Computed values

At the r2SCAN level, an In atom (bonded to 5 O; 3.11 Å from the defect) at interstitial H (charge +1; as a hydroxyl; nearest metals Zn at 2.5 Å, In at 2.8 Å, In at 2.8 Å, Ga at 3.0 Å and In at 3.1 Å) in a-InGaZnO4 model prepared by cooling at 270 K/ps (remark: not checked against measurements; a learned potential made the glass; without the cell's charged background, about 0.2 eV higher per unit of positive charge; with the core hole its sign may differ) shows an initial-state In 1s binding-energy shift (relative to its element's mean in the defect-free film) of -0.07 eV and an initial-state In 1s binding-energy shift (relative to the same atom without the defect) of 0.04 eV.